First-principles data

| Compound | Space group | System | Theory | Remark | Result |
|---|---|---|---|---|---|
| NiO | R-3m | Cr substituting for Ni, 1 in 14 | mBJ | doubtful | net spin magnetisation per cell 2 μB |
| Mn2ZnAl | P4/mmm | (110) surface, 7.7 Å film | DFT-PBEsol | - | surface energy per unit area 2.06 J/m2 |
| Ga5As4Sb | Cm | neutral As vacancy (VAs) (site 4 of 4), 30-atom supercell | DFT-r2SCAN | - | mean outward relaxation of the nearest neighbours around the defect -0.234 Å; greatest distance moved by any host atom 0.923 Å |
| Al4Se3S | P3m1 | - | HSE06@PBE | - | calculated widest gap in the density of states around EF 1.886 eV; calculated energy separation between the highest filled and lowest empty states 1.886 eV |
| trigonal tellurium | P3121 | (0001) slab, 11.9 Å thick | DFT (LDA) | - | mean distance to the closest neighbouring atom 3.039 Å; height difference between the highest and lowest nuclei in the film 9.467 Å; minimum atomic pair distance r_min 3.037 Å |
| MgCd4STe4 | Cm | neutral Te vacancy (VTe) (site 2 of 4), 30-atom supercell, elemental reference states | SCAN | doubtful: it includes the strain energy of another functional's geometry | defect formation enthalpy ΔHf 2.91 eV |
| HgZnSeTe | R3m | Au replacing Hg (AuHg), 14.3% Au doping | DFT (LDA) | - | lattice parameter along the a axis 4.202 Å; lattice constant c 21.24 Å; average bond length at the dopant site (4 nearest neighbors) 2.616 Å; relative change in mean atomic volume -1.583 % |
| Mg2Pd3O8 | P63mc | Au replacing Pd (AuPd), 1 of 6 replaced | DFT-r2SCAN | doubtful: it includes the strain energy of another functional's geometry | substitutional energy 1.97 eV |
| SnGe7 | P3m1 | neutral Ge vacancy (site 4 of 7), 32-atom cell | DFT-r2SCAN | - | mean outward relaxation of the nearest neighbours around the defect -0.123 Å; greatest distance moved by any host atom 0.410 Å |
| In2Ga2SSe3 | Cm | nanosheet, number of layers: 2 | HSE06@PBE | doubtful | E_vac − E_CBM 4.46 eV |
| Janus PtSSe | - | nanosheet, number of layers: 2 | PBE+D3(BJ) | - | calculated minimum direct band gap 0.906 eV |
| In3GaTe2Se2 | P3m1 | Bi replacing Te (BiTe) (site 1 of 2), 1 of 8 replaced | PBE+D3(BJ) | doubtful: the moment doesn't fit the electron count, so bands are partly filled on this k-mesh | net spin magnetisation per cell 0.556 μB; highest spin magnetic moment among all atomic sites 0.152 μB |